When Ca2RuNbO6 in #12 is calculated with DFT (r2SCAN), the density is 5.168 g/cm³, the mean distance to the nearest neighbour is 2.059 Å, the lattice constant a is 9.513 Å, the lattice constant b is 5.512 Å, the lattice constant c is 5.587 Å and the β of the conventional cell is 125.7 °.

We ran DFT (r2SCAN) on Al4N3P in #8 and found that its density is 2.990 g/cm³, its mean distance to the nearest neighbour is 1.956 Å, its lattice constant a is 12.06 Å, its lattice constant b is 3.290 Å, its lattice constant c is 5.699 Å and its β of the conventional cell is 117.3 °.